Compound; Space group; Theory; Result
Y4CuTe3; Cmmm, no. 65; r²SCAN+rVV10; "elastic modulus c44 15.5 GPa; elastic modulus c55 58.5 GPa; elastic modulus c66 20.4 GPa"
ordered Hf0.5Zr2.5Si2; P4/m, no. 83; r2SCAN; elastic modulus c16 -0.6 GPa
FeCoAlSi; F-43m, no. 216; r2SCAN; "elastic modulus c11 361 GPa; elastic modulus c12 142 GPa; elastic modulus c44 159 GPa"
ordered Ba0.75Ca0.25B6; P4/mmm, no. 123; r2SCAN; "elastic modulus c11 410 GPa; elastic modulus c12 22.1 GPa; elastic modulus c13 22.6 GPa; elastic modulus c33 407 GPa; elastic modulus c44 87.4 GPa; elastic modulus c66 100 GPa"
La2PdGe2; C2/m, no. 12; r2SCAN; elastic modulus c46 -8.5 GPa
ordered Ba0.75Sr0.25Ag; Pm, no. 6; r2SCAN; elastic modulus c46 -0.2 GPa
Sc3IrC4; C2/m; r2SCAN; "elastic modulus c11 391 GPa; elastic modulus c12 127 GPa; elastic modulus c13 111 GPa; elastic modulus c22 405 GPa; elastic modulus c23 112 GPa; elastic modulus c33 359 GPa"
RhTi2Se4; C2/m, no. 12; r2SCAN; "elastic modulus c44 57.0 GPa; elastic modulus c55 55.5 GPa; elastic modulus c66 44.7 GPa; elastic modulus c15 -6.7 GPa; elastic modulus c25 10.3 GPa; elastic modulus c35 16.0 GPa"
Sc2Pt2In3Ge; Cm; r2SCAN; "elastic modulus c11 197 GPa; elastic modulus c12 69.3 GPa; elastic modulus c13 78.5 GPa; elastic modulus c22 172 GPa; elastic modulus c23 110 GPa; elastic modulus c33 131 GPa"
La3AgGa3; C2/m, no. 12; r2SCAN; elastic modulus c46 -2.5 GPa
MgRh2In; Fm-3m, no. 225; r2SCAN; "elastic modulus c11 236 GPa; elastic modulus c12 115 GPa; elastic modulus c44 96.0 GPa"
Hf2Ga2Al3; C2/m, no. 12; r2SCAN; elastic modulus c46 -3.8 GPa
C10H5IO3; P-1, no. 2; r²SCAN+rVV10; "elastic modulus c11 25.7 GPa; elastic modulus c12 8.4 GPa; elastic modulus c13 12.1 GPa; elastic modulus c22 19.4 GPa; elastic modulus c23 8.4 GPa; elastic modulus c33 46.4 GPa"
ordered Sr0.75Ca0.25; Pmmm, no. 47; r2SCAN; "elastic modulus c44 10.7 GPa; elastic modulus c55 3.6 GPa; elastic modulus c66 13.9 GPa"
ordered MoSe0.5S1.5; P-6m2, no. 187; r²SCAN+rVV10; "elastic modulus c11 221 GPa; elastic modulus c12 56.6 GPa; elastic modulus c13 10.7 GPa; elastic modulus c33 48.8 GPa; elastic modulus c44 15.5 GPa"
La6P3Se2S; C2/m, no. 12; r²SCAN+rVV10; elastic modulus c46 -11.0 GPa
Zr3Zn2Ga4; C2/m, no. 12; r2SCAN; "elastic modulus c11 238 GPa; elastic modulus c12 75.5 GPa; elastic modulus c13 41.9 GPa; elastic modulus c22 233 GPa; elastic modulus c23 76.9 GPa; elastic modulus c33 239 GPa"
Ba6Pd2Cu; C2/m, no. 12; r²SCAN+rVV10; "elastic modulus c44 5.2 GPa; elastic modulus c55 5.7 GPa; elastic modulus c66 7.7 GPa; elastic modulus c15 1.8 GPa; elastic modulus c25 1.2 GPa; elastic modulus c35 3.9 GPa"
Mo3Cr3B4; Amm2, no. 38; r2SCAN; "elastic modulus c11 376 GPa; elastic modulus c12 161 GPa; elastic modulus c13 168 GPa; elastic modulus c22 535 GPa; elastic modulus c23 128 GPa; elastic modulus c33 460 GPa"
SrBiO(AsO4); P-1, no. 2; r2SCAN; "elastic modulus c44 29.2 GPa; elastic modulus c55 39.9 GPa; elastic modulus c66 26.5 GPa; elastic modulus c14 -0.2 GPa; elastic modulus c15 -0.3 GPa; elastic modulus c16 13.3 GPa"
MgSO3·6H2O; R3, no. 146; r²SCAN+rVV10; elastic modulus c15 3.6 GPa
lithium platinate; C2/m, no. 12; r2SCAN; elastic modulus c46 -12.6 GPa
NaSbP2S6; P2_1, no. 4; r2SCAN; "elastic modulus c44 14.1 GPa; elastic modulus c55 11.6 GPa; elastic modulus c66 11.0 GPa; elastic modulus c15 2.3 GPa; elastic modulus c25 0.3 GPa; elastic modulus c35 2.5 GPa"
PdAsS; P213; r2SCAN; "elastic modulus c11 177 GPa; elastic modulus c12 76.2 GPa; elastic modulus c44 35.9 GPa"